Calculations on CsMg₄Pb₂ in #166 with DFT-r2SCAN yield a density of states at the Fermi energy of 0.30 per eV per atom.